Computed values

## GeSb2Te4, freestanding sheet
rev-vdW-DF2 results
remark: doubtful
E_vac − E_CBM: 4.9 eV

## WMoTe4, sheet
SCAN results
E_vac − E_CBM: 3.7 eV

## Ga3As3H2, freestanding sheet
PBEsol results
remark: doubtful
E_vac − E_CBM: 2.9 eV

## In3Se2S, freestanding sheet, +0.5% equibiaxial in-plane strain
optB86b-vdW results
remark: doubtful
E_vac − E_CBM: 4.8 eV

## CdPSe3, freestanding sheet, +4% equibiaxial in-plane strain
LDA results
E_vac − E_CBM: 5.1 eV

## Sn3GeSSe2Te, sheet, on the lattice of Pb3GeSSe2Te
HSE06 results
remark: doubtful
E_vac − E_CBM: 3.5 eV

## ZrS2, sheet, -1% biaxial strain in its plane
PBE results
E_vac − E_CBM: 5.3 eV

## GeSnS2Se2, freestanding sheet, uniaxial strain of +2.4% parallel to the shortest primitive vector, no Poisson relaxation
r2SCAN results
E_vac − E_CBM: 5.7 eV

## WS2, freestanding sheet
HSE06 results
E_vac − E_CBM: 3.5 eV

## MoS2, freestanding sheet, +2% uniaxial strain along the shortest lattice vector
PBE results
E_vac − E_CBM: 4.4 eV

## ordered WS1.5Se0.5, freestanding sheet, +1.5% uniaxial strain along the shortest lattice vector
PW91 results
remark: doubtful
E_vac − E_CBM: 3.6 eV

## CdSn2O3, freestanding sheet, fixed MgSn2O3 cell
HSE06 results
E_vac − E_CBM: 3.2 eV

## BiSbSe3, freestanding sheet
HSE06 results
remark: doubtful
E_vac − E_CBM: 4.8 eV

## SnPtS2Se2, freestanding sheet
r2SCAN results
E_vac − E_CBM: 4.8 eV

## YOBr, freestanding sheet, fixed SbOBr cell
rev-vdW-DF2 results
E_vac − E_CBM: 2.7 eV

## WMo2S6, sheet, +1.2% biaxial strain in its plane
PBE results
E_vac − E_CBM: 4.4 eV